Calculated properties

1. perovskite CaTiO3 with 2 Ta for Ti and 1 Ca vacancy in 8 formula units, lowest arrangement found, stress-free, space group P1, pseudocubic axes a ≤ b ≤ c, single domain at 0 K and fixed strain: DFT-LDA (remark: the same calculation in r2SCAN+rVV10 missed its lab check; the cell is polar, so this may be a frozen ferroelectric's response; r2SCAN+rVV10 overestimates undoped CaTiO3's permittivity) avg. static dielectric constant κ 81.2, static κ along the a axis 96.8, static κ along the b axis 93.6, static dielectric constant along c 53.2